Computed values

| Crystal | Space group | System | Functional | Remark | Result |
|---|---|---|---|---|---|
| triclinic Hf₄TaSe₁₀ | No. 2 | - | rVV10 | - | electronic DOS in a window of about ±0.4 eV centered on the Fermi energy 0.291 states/eV per atom |
| Mg4NiO5 | C2/m | (100) surface, 8.6 Å film | r²SCAN+rVV10 | doubtful: it includes the strain energy of another functional's geometry | surface energy 3.62 J m⁻² |